First-principles data

Task: estimate the r2SCAN result for a (111)-oriented Mg3InN surface [Pm-3m].
Answer: surface energy σ 1.03 J/m²